mBEEF run on double perovskite Ca2FeOsO6, neutral fluorine interstitial, 40-atom cell (remark: doubtful: the moment doesn't fit the electron count, so bands are partly filled on this k-mesh) finished: total spin magnetic moment of the cell = 27.89 μB, largest atomic spin magnetic moment = 4.068 μB
DFT-LDA run on Sc2NiPtSe7 (space group Imma, #74) (remark: doubtful: it includes the strain energy of another functional's geometry) finished: mixing enthalpy with respect to Fd-3m Sc2Ni2Se7 and Fd-3m Sc2Pt2Se7 = 5.874 meV atom⁻¹